Formula & System & Functional & Remark & Contribution of initial-state effects to the zinc 2p XPS shift compared with the same atom without the defect [eV] & Screening part of the defect-induced Zn 2p core-level shift (same atom, with vs. without the defect) [eV] \\
\hline
non-crystalline Al$_2$O$_3$ layer over a non-crystalline InGaZn$_4$O$_7$ underlayer & Zn atom (bonded to 4 O at 1.90 to 2.16 Å and 1 Zn at 2.69 Å; 4.4 Å from the defect's centre; 4.4 Å into the amorphous InGaZn4O7 from the interface) at C on O's site with added H (charge +4; spin moment 1 μB; 1.6 Å into the amorphous InGaZn4O7 from the interface) in a stack & PBEsol ΔSCF on HSE06 geometries & atoms' shifts narrowly missed their lab check; one small model of the interface; includes a wider rearrangement of the stack; a lower structure may be missing & 1.22 & -0.14 \\